Computed values

crystal  space group  case  theory  result
BaVO2(PO4)  P21/c  -  r2SCAN  calculated minimum direct band gap 2.88 eV
CuCoO3  R-3  at 300 K  r2SCAN+U  median phonon mean free path for heat conduction 120 nm; thermal-conductivity-weighted median phonon group velocity 4.1 km/s; τ_median of heat-conducting phonons 25 ps
monoclinic NbTe2  C2/m  -  PBEsol + spin-orbit coupling  highest phonon energy ħω_max 34 meV
Rb₆OBr₄  #167  -  r2SCAN and r2SCAN+rVV10  ε(0) 5